First-principles data

Hf0.5Zr0.5O2:Gd (Pca2₁, 12.5% cation-site substitution, 3.12% of O sites vacant for charge balance), σ = 0, Hf14Zr14Gd4O62 SQS (one configuration), monodomain, direction 1 = longest axis, direction 3 = +P defined from the fluorite structure by DFT-HSE06 (remark: not checked against measurements) => C11 307 GPa, C22 379 GPa, C33 382 GPa, C23 130 GPa, C13 100 GPa, C12 131 GPa
formation of the BH(SiH3)⁺/H⁻ ion pair in electron collisions with free BH2(SiH3) molecules by r2SCAN-D4//ωB97X-D3(BJ) (remark: not checked against measurements) => minimum energy thermochemically required for the reaction at 0 K 11.21 eV
gaseous Ti(OiPr)4⁻, doublet, anion of: tetraisopropoxotitanium (TTIP) by ωB97X-D3(BJ) => zero-point energy 10.655 eV
a-Si3N4 with 4.3 NH2 sites and 4.3 NH sites per nm² of surface, surface Si atom (bonded to 3 N, and to N of the adsorbate; 1.4 Å below the adsorbate-free surface's top heavy atom) beside intact adsorbed BuNH2, adsorption density 0.86 nm⁻² by r2SCAN ΔSCF on r2SCAN+rVV10 geometries (remark: its lab check passed, but had no case like this; one small patch, and a learned potential made the glass; the surface is metastable, as it has a lower form; a bond of the surface opens) => Si 2p3/2 core ionization energy (relative to the vacuum level of the surface with no adsorbate, calibrated using one experimental peak) 106.35 eV, ΔE_B(Si 2p3/2) relative to the substrate line 1.11 eV, initial-state component of the Si 2p3/2 binding energy shift with respect to the substrate line 0.85 eV, Si 2p3/2 final-state shift vs. the substrate line 0.26 eV
InGaZnO4 in a low-density amorphous state at 5.53 g/cm³, O atom (bonded to 2 Ga and 1 Zn; 3.45 Å from the defect) at interstitial H (charge +1; as a hydroxyl; nearest metals Zn at 2.5 Å, Ga at 2.5 Å, Zn at 2.5 Å, Ga at 2.7 Å and Zn at 3.0 Å) by HSE06 on r2SCAN geometries (remark: such values missed their lab check; a learned potential made the glass) => oxygen-17 quadrupolar coupling C_Q 5.60 MHz
isolated system of one neutral beryllium atom and one neutral phosphorus atom, lowest state found, a positive value means P is the positive end of the dipole by scalar-relativistic r2SCAN => electric dipole moment μ(r = 0.3 Å) 0.05 D, electric dipole moment μ(r = 0.35 Å) 0.29 D, electric dipole moment μ(r = 0.4 Å) 0.47 D, electric dipole moment μ(r = 0.45 Å) 0.58 D, electric dipole moment μ(r = 0.5 Å) 0.65 D, electric dipole moment μ(r = 0.6 Å) 0.73 D
AlB2-type tantalum diboride in P6/mmm by r2SCAN + Boltzmann transport with electron-phonon scattering (remark: this method missed its lab check) => ρ_a(295 K), phonon-limited 11.6 micro-ohm cm, ρ_ph along the c axis at 295 K 11.3 micro-ohm cm, phonon-limited electrical resistivity at 295 K from the direction-averaged conductivity 11.5 micro-ohm cm, phonon-limited electron mean free path at 295 K, calculated as ρλ divided by the phonon-limited resistivity 4.99 nm
gaseous CN, name: cyano radical by ωB97M-V//ωB97X-D3(BJ) => ionization energy (adiabatic) 13.84 eV
one Nb atom on free-standing monolayer h-BN with a 21.8° tilt boundary of pentagons and heptagons, with B-B bonds, at the transition state for passing through by r2SCAN+rVV10 => E_def(sheet) 7.50 eV
amorphous InGaO_x (In/Ga = 1/1), O atom (neighbours Ga at 1.84 Å (which has 4 O), Ga at 1.90 Å (5 O), In at 2.19 Å (4 O); 3.21 Å from the defect) at an O vacancy holding one H (charge 0; as H on metal; the missing O was bonded to 3 In; nearest metals In at 1.9 Å, In at 2.1 Å, Ga at 3.2 Å, In at 3.3 Å and In at 3.5 Å) by HSE06 on r2SCAN geometries (remark: not checked against measurements; a learned potential made the glass; it may ionize in a larger cell; this form is never the stable one in HSE06) => one-third of the trace of the ¹⁷O hyperfine tensor -116 MHz, oxygen-17 principal hyperfine parameter A of smallest magnitude -102 MHz, intermediate-magnitude principal value of the ¹⁷O hyperfine tensor -102 MHz, largest-magnitude ¹⁷O A-tensor principal component -144 MHz
wurtzite AlN with Ca on 12.5% of the cation sites and compensating vacancies on 4.17% of the N sites, stress-free, one quasi-random Al42Ca6N46 cell, single domain by r2SCAN+rVV10 => frozen-ion piezoelectric stress coefficient e33 -0.34 C m⁻², internal-strain contribution to the piezoelectric constant e33 2.03 C m⁻², clamped-ion component C33 of the elastic tensor 406 GPa
gas-phase reaction WOF4 → WF4 + O by RPBE//PBE0-D3(BJ) (remark: not checked against measurements) => enthalpy change for the reaction at 298 K 709.6 kJ mol⁻¹
Ag on B's site in free-standing monolayer h-BN by r2SCAN+rVV10 => charge state with the lowest formation energy at midgap E_F 0.00 e
a bilayer of H-MoSTe (S-Mo-Te from the bottom) on WSe2 midway between AbA BaB and AbA CbC stacking, sites lettered from the bottom, anions in capitals, strained to a common lattice by HSE06-D3(BJ) on r2SCAN+rVV10 geometries (remark: not checked against measurements) => electrostatic potential difference (vacuum above minus vacuum below) 1510.5 mV
Σ5 (001) twist grain boundary in diamond-cubic Si by DFT-HSE06 (remark: not checked against measurements) => work of separation of the interface 2.65 J/m2
monoclinic hafnia in P21/c, manganese replacing hafnium (MnHf), lowest-energy configuration for each charge state by DD-r2SCAN (remark: the supercell may bias an open shell's anisotropy; not checked against measurements) => slope of the defect formation energy versus biaxial strain in the (001) plane (tensile positive) for charge state 0 189 meV/%, formation energy change per unit tensile strain under [100] uniaxial stress, defect charge 0 28 meV/%
bare Cu(111) surface, Hf(NO3)4 adsorbed on a full inhibitor layer of aniline (bound by aniline → C6H6N* + ½ H2; 5.4 per nm²), less one molecule per cell,, 1.48 nm² supercell, gas pressure 10 Pa by transition-state theory on optB88-vdW//r2SCAN+rVV10 (remark: not checked against measurements; with estimated vibrations) => log10 θ_eq of the intact molecule at 250 °C, neglecting reactions -8.4
TiO2:Pb (rutile, 1 Pb_Ti + 1 V_O in 8 f.u.), most stable configuration found, cell and ions fully relaxed, Cm symmetry, ideal rutile axes (a ≤ b) by DFT (LDA) (remark: not checked against measurements; the rutile cell is partly reconstructed) => length of lattice vector a 4.624 Å, cell length b 4.624 Å, unit cell parameter c 2.945 Å, V_cell/Z 31.45 Å^3, maximum angular distortion of the unit cell from 90° 2.5 degrees
amorphous GaZnO_x (Ga/Zn = 1/1), O atom (bonded to 1 Ga and 3 Zn; to 4 Zn without the defect; 2.68 Å from the defect) at an O vacancy holding one H (charge -1; as H on metal; the missing O was bonded to 1 Ga and 3 Zn; nearest metals Ga at 1.5 Å, Zn at 1.7 Å, Zn at 1.8 Å, Zn at 2.0 Å and Ga at 3.3 Å) by LAK on r2SCAN geometries (remark: such values missed their lab check; a learned potential made the glass; metals trap two of the electrons, and in HSE06 such forms are almost never as stable as charge +1) => oxygen-17 quadrupolar coupling C_Q 1.65 MHz
substitution of Si by Co at the coincidence interface formed by the Si-terminated (111) surface of CoSi2 and the (0001) surface of Ti, substituting for Si 0.9 Å from the interface plane, one antisite atom per 0.86 nm², matched at 7:12 surface cells, rotated by 10.9°, Ti strained by -2.2% and -2.2% by DFT-r2SCAN (remark: not checked against measurements; an idealized interface, with no sites tried inside the Ti; the partner has distorted; the host has moments that may be an artifact; the interface was relaxed in a higher electronic state) => ΔE_seg from a substitutional site in bulk CoSi2 (negative = attractive) 0.21 eV
hexagonal wurtzite AlN containing indium on 25% of cation sites, arranged as whole columns along [0001], Al36In12N48 cell at its equilibrium lattice parameters by r2SCAN+rVV10 => open-circuit longitudinal sound velocity along the c axis 8.97 km s⁻¹
amorphous InZnO_x (In/Zn = 2/1), O atom (bonded to 1 In and 2 Zn at 1.86 to 2.10 Å), quenched structure 2, no defects by HSE06 on r2SCAN geometries (remark: such values missed their lab check; a learned potential made the glass) => oxygen-17 quadrupolar coupling C_Q 4.67 MHz
electron-induced loss of a singly charged hydrogen cation from gas-phase InHCl leaving neutral InCl and 2 free electrons by CCSD(T)//ωB97X-D3(BJ) (remark: not checked against measurements) => minimum energy thermochemically required for the reaction at 0 K 14.32 eV
hydroxylated m-ZrO2(-111) slab with 4.5 bridge-bonded OH per nm² of surface, C atom (in C6H18N3O3Zr; bonded to 2 H, N and O) of the adsorbed product of the step O-Zr(NMe2)3* + O3 → O-Zr(NMe2)2(NMeCH2-OOOH)* (earlier: Zr(NMe2)4 binds at O-H and loses NMe2 as HNMe2), adsorption density 0.75 nm⁻² by r2SCAN ΔSCF on r2SCAN+rVV10 geometries (remark: its lab check passed, but had no case like this; the product may have lower forms) => C 1s core ionization energy (relative to the vacuum level of the surface with no adsorbate, calibrated using one experimental peak) 291.78 eV